DFT results

isolated copper adatom on the (110) surface of tungsten subjected to 1.5% tensile biaxial strain / transition-state theory on PBEsol with r2SCAN+rVV10's prefactor (remark: not checked against measurements) / hopping rate per path in the easiest direction at 25 °C: 1.4e+06 s⁻¹ / hopping rate per path in the easiest direction at 100 °C: 2.1e+07 s⁻¹ / hopping rate per path in the easiest direction at 250 °C: 4.3e+08 s⁻¹ / hopping rate per path in the easiest direction at 400 °C: 2.3e+09 s⁻¹
homoepitaxial Cu adatom on Cu(111) under 3% biaxial tensile strain / transition-state theory on PBEsol with r2SCAN+rVV10's prefactor (remark: not checked against measurements; only a scale, as the barrier is under 3 kT) / hopping rate per path in the easiest direction at 25 °C: 1.6e+11 s⁻¹ / hopping rate per path in the easiest direction at 100 °C: 2.7e+11 s⁻¹ / hopping rate per path in the easiest direction at 250 °C: 4.8e+11 s⁻¹ / hopping rate per path in the easiest direction at 400 °C: 6.7e+11 s⁻¹
individual F atom on the (0001) surface of Ru / transition-state theory on PBEsol with r2SCAN+rVV10's prefactor (remark: the same calculation in r2SCAN+rVV10 missed its lab check on barriers) / hopping rate per path in the easiest direction at 25 °C: 7.6e+10 s⁻¹ / hopping rate per path in the easiest direction at 100 °C: 1.6e+11 s⁻¹
single Mo adatom on a pseudomorphic W bilayer on Mo(110) / transition-state theory on r2SCAN+rVV10 (remark: not checked against measurements; the added element's arrangement is assumed) / hopping rate per path in the easiest direction at 25 °C: 0.071 s⁻¹ / hopping rate per path in the easiest direction at 100 °C: 36 s⁻¹ / hopping rate per path in the easiest direction at 250 °C: 43000 s⁻¹ / hopping rate per path in the easiest direction at 400 °C: 2.2e+06 s⁻¹
a single Mo adatom on Co(0001) with Sb in a quarter of its top layer / transition-state theory on RPBE (remark: not checked against measurements; the adatom is metastable, as it's lower once it enters or rearranges the surface; the added element's arrangement is assumed) / hopping rate per path in the easiest direction at 25 °C: 7200 s⁻¹ / hopping rate per path in the easiest direction at 100 °C: 360000 s⁻¹ / hopping rate per path in the easiest direction at 250 °C: 3e+07 s⁻¹ / hopping rate per path in the easiest direction at 400 °C: 3.6e+08 s⁻¹
single Cu adatom on Rh(1 ML, pseudomorphic)/Ir(111) / transition-state theory on r2SCAN+rVV10 (remark: not checked against measurements; the program warned about an electronic state; the added element's arrangement is assumed; only a scale, as the barrier is under 3 kT) / hopping rate per path in the easiest direction at 250 °C: 1.2e+11 s⁻¹ / hopping rate per path in the easiest direction at 400 °C: 2.2e+11 s⁻¹